[r2SCAN with spin–orbit coupling] orthorhombic intermetallic LaCo₅ (space group Imma): anisotropy constant K = 1.18 MJ/m³, MCA energy = 0.13 meV per magnetic atom, magnetocrystalline anisotropy field μ₀H_A = 2.9 T, magnetic hardness parameter κ = 1.19, upper bound on (BH)_max = 209 kJ/m³ [expt.: LaCo5 (CaCu5 type, P6/mmm): magnetic anisotropy constant = 6.5 MJ/m³]
[r2SCAN with spin–orbit coupling] orthorhombic yttrium cobalt selenide (Y₂CoSe) (space group Cmcm): anisotropy constant K = 0.045 MJ/m³, MCA energy = 0.025 meV per magnetic atom
[r2SCAN with spin–orbit coupling] tetragonal potassium barium chromium fluoride (KBa₂Cr₂F₁₁) (space group I4/mmm): anisotropy constant K = -0.028 MJ/m³, MCA energy = -0.023 meV per magnetic atom
[r2SCAN with spin–orbit coupling] NiPd4Ag (space group P4/mmm): anisotropy constant K = -0.46 MJ/m³, MCA energy = -0.25 meV per magnetic atom
[r2SCAN with spin–orbit coupling] Zr2Co2Zn3 (space group C2/m): anisotropy constant K = 0.25 MJ/m³, MCA energy = 0.084 meV per magnetic atom
[r2SCAN with spin–orbit coupling] hexagonal iron silicide (Fe₂Si) (space group P6̄2m): anisotropy constant K = -0.32 MJ/m³, MCA energy = -0.035 meV per magnetic atom
[r2SCAN with spin–orbit coupling] tetragonal silver manganese sulfide (Ag₃MnS₄) (space group I4̄2m): anisotropy constant K = 0.089 MJ/m³, MCA energy = 0.097 meV per magnetic atom
[r2SCAN with spin–orbit coupling] monoclinic silver cobalt chromium sulfide (Ag₂CoCr₂S₆) (space group C2/m): anisotropy constant K = 0.18 MJ/m³, MCA energy = 0.12 meV per magnetic atom, magnetocrystalline anisotropy field μ₀H_A = 1.7 T, magnetic hardness parameter κ = 1.75, upper bound on (BH)_max = 15 kJ/m³